Calculated properties

[PBEsol] Si: silicon with 2 C and 1 H added, and 2 Si removed, in charge state +1, structure 10fa51: E − E_initial = 0.15 eV